Calculated properties

At the PBEsol level, La-substituted polar orthorhombic Hf0.5Zr0.5O2 with La on 6.25% of cation sites and 1.56% of the O sites vacant to compensate it (Hf15Zr15La2O63 SQS (one configuration), (001) film, in-plane strain -2% biaxial, single domain, long axis labelled 1, polarization axis labelled 3 with its sense taken from the fluorite parent) (remark: not checked against measurements; functionals disagree widely) shows an e33 piezoelectric coefficient of -0.92 C/m². According to PBEsol, Gd-substituted polar orthorhombic HfO2 with Gd on 12.5% of cation sites and 3.12% of the O sites vacant to compensate it (Hf28Gd4O62 SQS (one configuration), (001) film, in-plane strain 0% biaxial, single domain, long axis labelled 1, polarization axis labelled 3 with its sense taken from the fluorite parent) (remark: not checked against measurements) has an e33 piezoelectric coefficient of -0.78 C/m², an e31 piezoelectric coefficient of -0.23 C/m², an e32 piezoelectric coefficient of -1.02 C/m², an e15 piezoelectric coefficient of 0.20 C/m² and an e24 piezoelectric coefficient of 0.67 C/m². At the HSE06 level, wurtzite Al0.83Sc0.17N alloyed with Gd at 4.17% of the cation sites (fully relaxed, single Al38Sc8Gd2N48 SQS, single domain) (remark: not checked against measurements) shows an e33 piezoelectric coefficient of 1.93 C/m², an e31 piezoelectric coefficient of -0.67 C/m², an e15 piezoelectric coefficient of -0.32 C/m² and an e31,f of -1.55 C/m². According to LDA, wurtzite AlN with Sc on 25% of the cation sites ((0001) film at -2% biaxial strain, one quasi-random Al36Sc12N48 cell, single domain) (remark: not checked against measurements) has an e33 piezoelectric coefficient of 1.83 C/m², an e31 piezoelectric coefficient of -0.82 C/m², an e15 piezoelectric coefficient of -0.44 C/m² and an e31,f of -1.71 C/m². At the PBEsol level, wurtzite AlN alloyed with In at 8.33% of the cation sites ((0001) growth plane, 0% biaxial strain, one quasi-random Al44In4N48 simulation cell, free of domain walls) (remark: not checked against measurements) shows an e33 piezoelectric coefficient of 1.49 C/m², an e31 piezoelectric coefficient of -0.63 C/m², an e15 piezoelectric coefficient of -0.36 C/m² and an e31,f of -1.08 C/m². According to r2SCAN, wurtzite-type Al0.75Sc0.25N with zinc substituted on 4.17% and silicon on 4.17% of the cation sites (fully relaxed, single Al32Sc12Si2Zn2N48 SQS, single domain) (remark: not checked against measurements) has an e33 piezoelectric coefficient of 2.12 C/m², an e31 piezoelectric coefficient of -0.67 C/m², an e15 piezoelectric coefficient of -0.27 C/m² and an e31,f of -1.73 C/m². According to PBEsol, wurtzite Al0.67Sc0.33N alloyed with La at 16.7% of the cation sites ((0001) growth plane, +1% biaxial strain, one quasi-random Al24Sc16La8N48 simulation cell, free of domain walls) (remark: not checked against measurements) has an e33 piezoelectric coefficient of 2.47 C/m², an e31 piezoelectric coefficient of -0.67 C/m², an e15 piezoelectric coefficient of -0.42 C/m² and an e31,f of -2.29 C/m². According to LDA, titanium-doped HfO2 in the polar Pca2_1 phase, Ti on 6.25% of cation sites (Hf30Ti2O64 SQS (one configuration), (001) film, in-plane strain -3% biaxial, single domain, long axis labelled 1, polarization axis labelled 3 with its sense taken from the fluorite parent) (remark: not checked against measurements) has an e33 piezoelectric coefficient of -0.50 C/m², an e31 piezoelectric coefficient of -0.63 C/m², an e32 piezoelectric coefficient of -1.62 C/m², an e15 piezoelectric coefficient of 0.05 C/m² and an e24 piezoelectric coefficient of 0.97 C/m². According to r2SCAN, wurtzite AlN with B on 16.7% of the cation sites (stress-free, one quasi-random Al40B8N48 cell, single domain) (remark: not checked against measurements) has an e33 piezoelectric coefficient of 1.11 C/m², an e31 piezoelectric coefficient of -0.43 C/m², an e15 piezoelectric coefficient of -0.11 C/m² and an e31,f of -0.75 C/m². At the LDA level, wurtzite AlN with O on 6.25% of the anion sites and compensating vacancies on 2.08% of the cation sites ((0001) film at +2% biaxial strain, Al47N45O3 cell, single domain) (remark: not checked against measurements) shows an e33 piezoelectric coefficient of 2.06 C/m², an e31 piezoelectric coefficient of -0.65 C/m², an e15 piezoelectric coefficient of -0.24 C/m² and an e31,f of -1.43 C/m². At the r²SCAN+rVV10 level, wurtzite GaN with 50% Sc on the cation sublattice, the Sc atoms filling neighboring basal planes in turn (σ = 0, Ga24Sc24N48 supercell, monodomain) (remark: not checked against measurements) shows an e33 piezoelectric coefficient of 1.21 C/m², an e31 piezoelectric coefficient of -0.39 C/m², an e15 piezoelectric coefficient of -0.31 C/m² and an e31,f of -0.99 C/m². At the LDA level, cerium-doped Hf0.5Zr0.5O2 in the polar Pca2_1 phase, Ce on 6.25% of cation sites (Hf15Zr15Ce2O64 SQS (one configuration), (001) film, in-plane strain +1% biaxial, single domain, long axis labelled 1, polarization axis labelled 3 with its sense taken from the fluorite parent) (remark: not checked against measurements) shows an e33 piezoelectric coefficient of -1.96 C/m², an e31 piezoelectric coefficient of -1.59 C/m², an e32 piezoelectric coefficient of -1.60 C/m², an e15 piezoelectric coefficient of -0.24 C/m² and an e24 piezoelectric coefficient of 0.67 C/m².